Simulation summary

Task: estimate the r²SCAN+rVV10 result for a (100)-oriented surface of In<sub>2</sub>TeSe<sub>2</sub> (space group I4<sub>1</sub>md).
Answer: surface energy 0.49 J/m²

Q: What does r²SCAN+rVV10 give for the (331) surface of MgZn3S4 (space group P-43m) (remark: may be polar)?
A: The surface energy is 0.90 J/m².